Calculated properties

r2SCAN run on ferroelectric LiNbO3, Pd at the Li position (remark: this charge state isn't settled) finished: r_min(Pd–O), charge state q = +5 = 1.94 Å, off-centre displacement of the Pd atom at charge +5 = 0.20 Å, r_min(Pd–O), charge state q = +4 = 1.98 Å, off-centre displacement of the Pd atom at charge +4 = 0.19 Å